An H atom (neighbours Zn at 1.69 Å (which has 3 O), Zn at 1.77 Å (3 O); nearest O at 2.63 and 2.79 Å) at an O vacancy holding one H (charge 0; as H on metal; the missing O was bonded to 1 Ga and 3 Zn; nearest metals Zn at 1.7 Å, Zn at 1.9 Å, Ga at 2.1 Å, Zn at 2.2 Å and In at 3.4 Å) in amorphous InGaZnO4 was studied in DFT-r2SCAN (remark: a learned potential made the glass; it may ionize in a larger cell; this form is never the stable one in HSE06), where its local s spin magnetization inside the PAW sphere equals 0.061 electrons.